DFT results

We ran r2SCAN on Pb3S2Se (space group Immm) and found that its E_f is -0.68 eV atom⁻¹. We ran r2SCAN on PtNi2Ge3 (space group P4/mmm) and found that its E_f is 0.04 eV atom⁻¹. When Na2B2ZrO6 (space group R-3m, #166) is calculated with LDA (remark: doubtful: it includes the strain energy of another functional's geometry), the E_f is -2.85 eV atom⁻¹. We ran r2SCAN on Na3PSe3S (space group R3m, #160) and found that its E_f is -0.95 eV atom⁻¹. We ran N12 on Al4BAs3Bi2 (space group R3m, #160) (remark: doubtful: it includes the strain energy of another functional's geometry) and found that its E_f is 0.22 eV atom⁻¹. We ran PET-MAD-S 1.6 (machine-learned potential) on GaAlB2N4 (space group Cm) and found that its E_f is -0.99 eV atom⁻¹. When InAlGa2Sb4 (space group Amm2) is calculated with HSE06, the E_f is -0.24 eV atom⁻¹. We ran PET-OMat-S (machine-learned potential) on CaZn3Ge (space group I4mm) and found that its E_f is -0.34 eV atom⁻¹. We ran r2SCAN on ScNbS4 (space group P2/c, #13) and found that its E_f is -1.42 eV atom⁻¹. When SrLaAgIn (space group F-43m, #216) is calculated with PET-OMAD-S (machine-learned potential), the E_f is -0.37 eV atom⁻¹. We ran PBEsol on BaPtGaSn2 (space group Imm2, #44) and found that its E_f is -0.71 eV atom⁻¹. When B4AsP3 (space group Cm, #8) is calculated with MS-B86bl, the E_f is -0.36 eV atom⁻¹.